First-principles data

Compound  Symmetry  System  Functional  Remark  Result
ScVGaAs  Pmn2₁, orthorhombic  at 16 gigapascals  DFT (PBEsol)  -  dilatation ΔV/V -9.883 %
Ge5Si3  P3m1  -2.4% uniaxial strain along [0001]  DFT (PBEsol)  -  lowest Γ-point phonon frequency excluding acoustic modes (imaginary reported as negative) 47.72 1/cm
CdGa2SnO6  P-6m2  -  r2SCAN meta-GGA  -  crystal density 6.079 g/cm3; ⟨d_NN⟩ 2.015 Å; lattice parameter along the a axis 3.421 Å; cell length c 12.57 Å; mean Ga-site bond distance (CN = 6) 2.179 Å
In₂Ga₂SSe₃  P3m1, trigonal  -  PBE+D3(BJ)  -  electron band mass 0.11 m_e
HfZrO₄  P4̄m2, tetragonal  -  DFT (PBE)  -  lowest Γ-point phonon frequency excluding acoustic modes (imaginary reported as negative) 42.73 1/cm
CuAu-type GaInP₂  -  -  DFT (PBEsol)  -  cell volume per atom 22.6 Å3/atom
Bi₄O₄SeTe  C2/m, monoclinic  -  r2SCAN meta-GGA  doubtful: it includes the strain energy of another functional's geometry  ΔH_f -1.04 eV per atom
InOH  Fddd, orthorhombic  -  DFT (PBE)  -  bulk elastic modulus 105 GPa
zinc-blende HgSe  F-43m  -1.2% biaxial strain in the (111) plane  DFT (PBEsol)  -  lowest Γ-point phonon frequency excluding acoustic modes (imaginary reported as negative) 130.9 1/cm
Ti₂RuAl₃  I4̄m2, tetragonal  under biaxial strain of +1.2% in the (001) plane  DFT (PBEsol)  -  lattice parameter along the a axis 4.073 Å; cell length c 22.37 Å; crystal density 4.973 g/cm3; ⟨d_NN⟩ 2.663 Å; shortest Al nearest-neighbour distance 2.569 Å; longest center-to-vertex distance in the Al coordination polyhedron 2.921 Å
RuCo₂NiSi₈  R3m, rhombohedral  -3% strain along the [11̄00] axis, no transverse cell relaxation  DFT (PBE)  -  ⟨d_NN⟩ 2.290 Å; shortest Ni nearest-neighbour distance 2.301 Å; longest center-to-vertex distance in the Ni coordination polyhedron 2.363 Å
BaPbSn2O6  P4/mmm  +0.5% uniaxial strain along [001]  r2SCAN meta-GGA  -  electron band mass 0.25 m_e
CdZn₂S₂Te  P3m1, trigonal  under biaxial strain of -1% in the (112̄0) plane  PET-OMat-S (machine-learned potential)  -  E(ε) − E(0) 1.407 meV per atom; average of the two in-plane principal stresses (tension taken as positive) -0.905 GPa
L10 AuCu  P4/mmm, tetragonal  under biaxial strain of +1% in the (001) plane  rev-vdW-DF2  without LO-TO splitting  highest phonon wavenumber at q = 0 (without LO–TO splitting) 202 1/cm
SnSiO₄  Cmmm, orthorhombic  -  CHGNet 0.3.0 (machine-learned potential)  -  bulk elastic modulus 213 GPa
SnBiSbTe4  -  sheet  DFT (PBE)  -  computed band gap E_g 0.70 eV